{"formula": "Bi1 Rh1 Se1", "sg": "P2_13, no. 198", "xc": "DFT-r2SCAN", "4p-projected electron count per Se site in the occupied bands": 4.4, "normalized first moment of the occupied Se 4p projected density of states about the VBM [eV]": -3.67}
{"formula": "H1 Li1 O6 V2", "sg": "C2/c, no. 15", "xc": "DFT-r2SCAN", "3d-projected electron count per V site in the occupied bands": 2.9, "normalized first moment of the occupied V 3d projected density of states about the VBM [eV]": -2.91, "2p-projected electron count per O site in the occupied bands": 4.8, "normalized first moment of the occupied O 2p projected density of states about the VBM [eV]": -1.91, "1s-projected electron count per H site in the occupied bands": 0.3, "normalized first moment of the occupied H 1s projected density of states about the VBM [eV]": -5.97}
{"formula": "Bi1 Br4 Li1", "sg": "C2/m, no. 12", "xc": "r²SCAN+rVV10", "6s-projected electron count per Bi site in the occupied bands": 2.0, "normalized first moment of the occupied Bi 6s projected density of states about the VBM [eV]": -9.48, "6p-projected electron count per Bi site in the occupied bands": 2.0, "4p-projected electron count per Br site in the occupied bands": 5.4, "normalized first moment of the occupied Br 4p projected density of states about the VBM [eV]": -1.59}
{"formula": "Cu1 Pd1 Pt1 Sn1", "sg": "F-43m, no. 216", "xc": "DFT-r2SCAN", "4d-projected electron count per Pd site in the occupied bands": 9.4, "DOS-weighted average of E − EF over occupied Pd 4d states [eV]": -3.34, "5d-projected electron count per Pt site in the occupied bands": 9.2, "DOS-weighted average of E − EF over occupied Pt 5d states [eV]": -3.64, "3d-projected electron count per Cu site in the occupied bands": 9.8, "DOS-weighted average of E − EF over occupied Cu 3d states [eV]": -2.60}
{"formula": "C8H11ClCuN2O3S", "sg": "P-1, no. 2", "xc": "r²SCAN+rVV10", "3p-projected electron count per Cl site in the occupied bands": 5.6, "normalized first moment of the occupied Cl 3p projected density of states about the VBM [eV]": -1.96}
{"formula": "As1 Co2 Sn1", "sg": "P2_1/c, no. 14", "xc": "DFT-r2SCAN", "4s-projected electron count per As site in the occupied bands": 1.6, "DOS-weighted average of E − EF over occupied As 4s states [eV]": -12.27, "4p-projected electron count per As site in the occupied bands": 3.6, "DOS-weighted average of E − EF over occupied As 4p states [eV]": -4.82}
{"formula": "FeAuO3", "sg": "C2/m", "xc": "r²SCAN+U", "3d-projected electron count per Fe site in the occupied bands": 5.7, "normalized first moment of the occupied Fe 3d projected density of states about the VBM [eV]": -6.02, "5d-projected electron count per Au site in the occupied bands": 8.8, "normalized first moment of the occupied Au 5d projected density of states about the VBM [eV]": -4.43, "2p-projected electron count per O site in the occupied bands": 5.0, "normalized first moment of the occupied O 2p projected density of states about the VBM [eV]": -3.52}
{"formula": "Ge2 Ni1 Rh1 Y1", "sg": "I-4m2, no. 119", "xc": "DFT-r2SCAN", "4d-projected electron count per Y site in the occupied bands": 2.1, "DOS-weighted average of E − EF over occupied Y 4d states [eV]": -2.80, "3d-projected electron count per Ni site in the occupied bands": 8.8, "DOS-weighted average of E − EF over occupied Ni 3d states [eV]": -2.30, "4d-projected electron count per Rh site in the occupied bands": 8.4, "DOS-weighted average of E − EF over occupied Rh 4d states [eV]": -3.12}
{"formula": "TaRuOsAl", "sg": "F-43m", "xc": "DFT-r2SCAN", "5d-projected electron count per Ta site in the occupied bands": 3.7, "DOS-weighted average of E − EF over occupied Ta 5d states [eV]": -3.81, "4d-projected electron count per Ru site in the occupied bands": 7.4, "DOS-weighted average of E − EF over occupied Ru 4d states [eV]": -3.12, "5d-projected electron count per Os site in the occupied bands": 7.1, "DOS-weighted average of E − EF over occupied Os 5d states [eV]": -3.25}
{"formula": "C16H10Cl4O6Zn", "sg": "P-1", "xc": "r²SCAN+rVV10", "3d-projected electron count per Zn site in the occupied bands": 9.9, "normalized first moment of the occupied Zn 3d projected density of states about the VBM [eV]": -5.85, "1s-projected electron count per H site in the occupied bands": 0.7, "normalized first moment of the occupied H 1s projected density of states about the VBM [eV]": -6.23, "2p-projected electron count per C site in the occupied bands": 2.5, "normalized first moment of the occupied C 2p projected density of states about the VBM [eV]": -5.65}
{"formula": "Ba1 Cu1 S4 U1", "sg": "P2_1/m, no. 11", "xc": "DFT-r2SCAN", "5p-projected electron count per Ba site in the occupied bands": 6.0, "DOS-weighted average of E − EF over occupied Ba 5p states [eV]": -12.94, "3d-projected electron count per Cu site in the occupied bands": 9.6, "DOS-weighted average of E − EF over occupied Cu 3d states [eV]": -2.74, "6d-projected electron count per U site in the occupied bands": 2.4, "5f-projected electron count per U site in the occupied bands": 2.9}
{"formula": "Rh4 Si4 Sr3", "sg": "I-43m, no. 217", "xc": "DFT-r2SCAN", "4d-projected electron count per Rh site in the occupied bands": 8.5, "DOS-weighted average of E − EF over occupied Rh 4d states [eV]": -2.97, "3p-projected electron count per Si site in the occupied bands": 3.0, "DOS-weighted average of E − EF over occupied Si 3p states [eV]": -3.08}